We ran r²SCAN+rVV10 on triclinic C28H18N6 (P-1, No. 2) and found that its effective mass of electrons is 1.20 m_e. When monoclinic Na5SiAs3 (P21/c, No. 14) is calculated with DFT (r2SCAN), the effective mass of electrons is 0.77 m_e. We ran r²SCAN+rVV10 on triclinic C7H7N3OS (P-1, No. 2) and found that its effective mass of electrons is 4.00 m_e. When rhombohedral Cs3Rb4KF8 (R-3m, No. 166) is calculated with DFT (r2SCAN), the effective mass of electrons is 0.47 m_e. We ran r²SCAN+rVV10 on monoclinic HfTeS4 (C2/m, No. 12) and found that its effective mass of electrons is 0.39 m_e. When rhombohedral TlInO2 (R-3m, No. 166) is calculated with DFT (r2SCAN), the effective mass of electrons is 0.27 m_e. When Y2CdCl8 (C2/m) is calculated with r²SCAN+rVV10, the effective mass of electrons is 2.20 m_e. When tetragonal Tl2HgCl2F2 (I4/mmm, No. 139) is calculated with r²SCAN+rVV10, the effective mass of electrons is 0.43 m_e. When tetragonal Cu2InAlSe4 (I-42m, No. 121) is calculated with DFT (r2SCAN), the effective mass of electrons is 0.11 m_e. When monoclinic C12H20F2GeN2O2 (C2/c, No. 15) is calculated with r²SCAN+rVV10, the effective mass of electrons is 4.20 m_e. We ran r²SCAN+rVV10 on monoclinic C3H14Cl5N (Cc, No. 9) and found that its effective mass of electrons is 0.64 m_e. We ran r²SCAN+rVV10 on triclinic Na2Ni(CN)4·3H2O (P-1, No. 2) and found that its effective mass of electrons is 1.50 m_e. We ran DFT (r2SCAN) on rhombohedral K3WO3F3 (R3, No. 146) and found that its effective mass of electrons is 3.70 m_e. We ran r²SCAN+rVV10 on C5H7BrO2Pd (P-1) and found that its effective mass of electrons is 2.30 m_e. When monoclinic Ni2VO3(PO4) (Cm, No. 8) is calculated with r²SCAN+U, the effective mass of electrons is 6.80 m_e. When triclinic LiLaAmSbO6 (P-1, No. 2) is calculated with DFT (r2SCAN), the effective mass of electrons is 6.30 m_e.